First-principles data

We ran PBEsol on Ti substituting for Mo (site 2 of 2) in WMoN2 in P3m1 (1 in 8) and found that its average DOS within approximately ±0.4 eV of the Fermi level is 0.375 states/eV per atom.

We ran PBE on the Mg-Al compound MgAl2 in No. 227 and found that its average DOS within approximately ±0.4 eV of the Fermi level is 0.403 states/eV per atom.

When Nb5SbO6 in No. 139 is calculated with PBEsol, the average DOS within approximately ±0.4 eV of the Fermi level is 0.369 states/eV per atom, the G_Hill is 104.3 GPa, the aggregate Young's modulus Y (VRH) is 268.0 GPa and the ω_max(Γ) of the simulation cell is 617.0 cm⁻¹.

We ran LAK on a nitrogen-on-carbon substitution (N_C) (site 2 of 2) in Zr3Ta3Al2C4 (zirconium tantalum aluminum carbide) in No. 164 (25% N) and found that its average DOS within approximately ±0.4 eV of the Fermi level is 0.307 states/eV per atom.

We ran r2SCAN+D3(BJ)-ATM on neutral hydrogen in an interstitial position (H_i) in B2 ZrRu in No. 221 (32-atom cell) and found that its average DOS within approximately ±0.4 eV of the Fermi level is 0.333 states/eV per atom.

We ran PBE+D3(BJ) on a neutral niobium monovacancy (V_Nb) in NbMoS4 (niobium molybdenum sulfide) in No. 164 (36-atom cell) and found that its average DOS within approximately ±0.4 eV of the Fermi level is 0.347 states/eV per atom.

We ran PBEsol on HfTi5N6 (hafnium titanium nitride) in No. 12 and found that its average DOS within approximately ±0.4 eV of the Fermi level is 0.396 states/eV per atom.

When CoNi2Si6 in P-3m1 is calculated with MS2, the average DOS within approximately ±0.4 eV of the Fermi level is 0.173 states/eV per atom.

We ran r2SCAN on Ta substituting for Hf (site 1 of 2) in D024 HfPd3 in P63/mmc (25% Ta) and found that its average DOS within approximately ±0.4 eV of the Fermi level is 0.285 states/eV per atom.

We ran AM05 on BaIr2P2 (barium iridium phosphide) in No. 139 and found that its average DOS within approximately ±0.4 eV of the Fermi level is 0.460 states/eV per atom.

When Se substituting for N in Zr2N in P42/mnm (1 in 8) is calculated with PBE, the average DOS within approximately ±0.4 eV of the Fermi level is 0.484 states/eV per atom.

When Nb2CN in No. 156 is calculated with SCAN, the average DOS within approximately ±0.4 eV of the Fermi level is 0.384 states/eV per atom.